Ba<sub>3</sub>O<sub>2</sub> (I4<sub>1</sub>md)
functional: r2SCAN+rVV10
calculated density: 4.04 g/cm³
energy relative to the most stable decomposition products: 84 meV per atom
atomisation energy per atom: 4.64 eV per atom
total DOS at the Fermi energy: 0.18 per eV per atom

Dy<sub>2</sub>O<sub>2</sub>S (P-3m1)
functional: r2SCANh
calculated density: 7.94 g/cm³
energy relative to the most stable decomposition products: -116 meV per atom
experiment: density = 7.88 g/cm³ (X-ray)

raspite (PbWO4) (P21/c)
functional: r2SCAN+rVV10
calculated density: 8.50 g/cm³
energy relative to the most stable decomposition products: -73 meV per atom
atomisation energy per atom: 5.90 eV per atom
experiment: density = 8.46 g/cm³ (raspite, natural mineral, specific gravity)

Rh<sub>9</sub>Y<sub>2</sub>B<sub>6</sub> (P6/mmm)
functional: r2SCAN
calculated density: 8.48 g/cm³
energy relative to the most stable decomposition products: -32 meV per atom
atomisation energy per atom: 6.25 eV per atom
total DOS at the Fermi energy: 0.18 per eV per atom

BiAlB<sub>2</sub>O<sub>6</sub> (C2)
functional: r2SCAN
calculated density: 4.35 g/cm³
energy relative to the most stable decomposition products: 26 meV per atom
atomisation energy per atom: 5.99 eV per atom

Pt<sub>4</sub>Na<sub>2</sub>Sb<sub>3</sub> (Cmce)
functional: r2SCAN
calculated density: 10.79 g/cm³
energy relative to the most stable decomposition products: 53 meV per atom
atomisation energy per atom: 4.08 eV per atom
total DOS at the Fermi energy: 0.39 per eV per atom

Rh<sub>3</sub>Mg<sub>2</sub>Sc (P-3m1)
functional: r2SCAN
calculated density: 7.28 g/cm³
energy relative to the most stable decomposition products: -7 meV per atom
atomisation energy per atom: 4.69 eV per atom
total DOS at the Fermi energy: 0.40 per eV per atom

LiFeF3 (Cmc21)
functional: r2SCAN+U
calculated density: 3.57 g/cm³
energy relative to the most stable decomposition products: 24 meV per atom

ZnFe<sub>4</sub> (R-3m)
functional: r2SCAN
calculated density: 7.97 g/cm³
energy relative to the most stable decomposition products: 35 meV per atom
atomisation energy per atom: 4.00 eV per atom
total DOS at the Fermi energy: 0.49 per eV per atom

Ca3NF3 (Pm-3m)
functional: r2SCAN+rVV10
calculated density: 2.94 g/cm³
energy relative to the most stable decomposition products: 42 meV per atom
atomisation energy per atom: 5.13 eV per atom

AlIr<sub>4</sub>Sc<sub>3</sub> (Pmmm)
functional: r2SCAN
calculated density: 12.27 g/cm³
energy relative to the most stable decomposition products: 26 meV per atom
atomisation energy per atom: 6.60 eV per atom
total DOS at the Fermi energy: 0.09 per eV per atom

Ni2CuSi4 (R-3m)
functional: r2SCAN
calculated density: 5.28 g/cm³
energy relative to the most stable decomposition products: 31 meV per atom
atomisation energy per atom: 4.83 eV per atom
total DOS at the Fermi energy: 0.23 per eV per atom

OsTh<sub>3</sub>Se<sub>2</sub> (C2/m)
functional: r2SCAN
calculated density: 10.47 g/cm³
energy relative to the most stable decomposition products: -25 meV per atom
atomisation energy per atom: 6.56 eV per atom
total DOS at the Fermi energy: 0.69 per eV per atom

Zn<sub>2</sub>BaSb<sub>2</sub> (Pnma)
functional: r2SCAN
calculated density: 6.09 g/cm³
energy relative to the most stable decomposition products: -65 meV per atom
atomisation energy per atom: 2.69 eV per atom

Ca2P2Se6 (R-3)
functional: r2SCAN+rVV10
calculated density: 3.82 g/cm³
energy relative to the most stable decomposition products: 47 meV per atom
atomisation energy per atom: 3.79 eV per atom

Tc<sub>3</sub>Sm<sub>2</sub>Si<sub>4</sub> (P2<sub>1</sub>/c)
functional: r2SCAN
calculated density: 7.85 g/cm³
energy relative to the most stable decomposition products: 27 meV per atom
total DOS at the Fermi energy: 0.43 per eV per atom

RuZn6 (Fm-3m)
functional: r2SCAN
calculated density: 7.85 g/cm³
energy relative to the most stable decomposition products: -36 meV per atom
atomisation energy per atom: 2.31 eV per atom
total DOS at the Fermi energy: 0.41 per eV per atom

Er<sub>2</sub>O<sub>2</sub>CN<sub>2</sub> (P-3m1)
functional: optB86b-vdW
calculated density: 7.16 g/cm³
energy relative to the most stable decomposition products: -61 meV per atom

SbAsTe3 (C2/m)
functional: r2SCAN+rVV10
calculated density: 6.19 g/cm³
energy relative to the most stable decomposition products: -2 meV per atom
atomisation energy per atom: 2.74 eV per atom

RuCo (Pmma)
functional: r2SCAN
calculated density: 10.95 g/cm³
energy relative to the most stable decomposition products: 183 meV per atom
atomisation energy per atom: 5.33 eV per atom
total DOS at the Fermi energy: 0.98 per eV per atom

BiAuPd<sub>4</sub> (C2/m)
functional: LDA
calculated density: 14.36 g/cm³
energy relative to the most stable decomposition products: 30 meV per atom
total DOS at the Fermi energy: 0.46 per eV per atom

BaAlBO<sub>3</sub>F<sub>2</sub> (P-62c)
functional: r2SCAN
calculated density: 4.47 g/cm³
energy relative to the most stable decomposition products: -21 meV per atom
atomisation energy per atom: 6.21 eV per atom

α-Si<sub>3</sub>N<sub>4</sub> (P31c)
functional: r2SCAN
calculated density: 3.19 g/cm³
energy relative to the most stable decomposition products: -497 meV per atom
atomisation energy per atom: 6.02 eV per atom
experiment: density = 3.19 g/cm³ (α, powder, X-ray density, X-ray diffraction), cohesive energy = 3993.2 kJ/mol (α)

Be<sub>3</sub>Co (I4/mmm)
functional: r2SCAN
calculated density: 4.29 g/cm³
energy relative to the most stable decomposition products: -42 meV per atom
atomisation energy per atom: 4.25 eV per atom
total DOS at the Fermi energy: 0.10 per eV per atom

In<sub>3</sub>AsP<sub>2</sub> (Imm2)
functional: r2SCAN
calculated density: 5.00 g/cm³
energy relative to the most stable decomposition products: 3 meV per atom
atomisation energy per atom: 3.18 eV per atom

KTaCl6 (C2/c)
functional: r2SCAN+rVV10
calculated density: 3.46 g/cm³
energy relative to the most stable decomposition products: -29 meV per atom
atomisation energy per atom: 4.01 eV per atom

Co<sub>2</sub>BaGe<sub>2</sub> (I4/mmm)
functional: r2SCAN
calculated density: 6.59 g/cm³
energy relative to the most stable decomposition products: 53 meV per atom
atomisation energy per atom: 4.18 eV per atom
total DOS at the Fermi energy: 0.29 per eV per atom

Ga<sub>4</sub>In<sub>2</sub>O<sub>9</sub> (P-3c1)
functional: r2SCAN
calculated density: 6.80 g/cm³
energy relative to the most stable decomposition products: 51 meV per atom
atomisation energy per atom: 4.74 eV per atom

Ga4SnO8 (C2/m)
functional: r2SCAN
calculated density: 5.81 g/cm³
energy relative to the most stable decomposition products: 10 meV per atom
atomisation energy per atom: 4.90 eV per atom

Sn<sub>3</sub>Se<sub>3</sub>S (P2<sub>1</sub>/m)
functional: r2SCAN
calculated density: 5.45 g/cm³
energy relative to the most stable decomposition products: 34 meV per atom
atomisation energy per atom: 3.31 eV per atom

Fe<sub>2</sub>Y<sub>2</sub>Ba<sub>4</sub>O<sub>11</sub> (Pmc2<sub>1</sub>)
functional: r2SCAN+U
calculated density: 5.65 g/cm³
energy relative to the most stable decomposition products: 12 meV per atom

ZnLaPO (P4/nmm)
functional: r2SCAN
calculated density: 5.76 g/cm³
energy relative to the most stable decomposition products: -112 meV per atom
atomisation energy per atom: 5.00 eV per atom